Simulation summary

Compound & Space group & Case & Theory & Remark & E_f [eV] \\
\hline
trigonal Ga4Al2As3Sb3 & P3m1 & neutral point defect v_As (site 3 of 3), 36-atom cell, chemical potentials of the pure elements & DFT-PBEsol & - & 3.57 \\
Y4Se5Te & C2/m & neutral Se vacancy (site 2 of 3), 30-atom cell, from the pure elements & DFT-PBEsol & - & 2.74 \\
monoclinic CaSnBr4 & C2/m & neutral point defect O_i, 36-atom cell, chemical potentials of the pure elements & r2SCAN+rVV10 & - & 0.16 \\
trigonal ordered CdS0.875Se0.125 & P3m1 & neutral point defect v_S (site 5 of 7), 48-atom cell, chemical potentials of the pure elements & DFT-HSE06 & doubtful: it includes the strain energy of another functional's geometry & 3.02 \\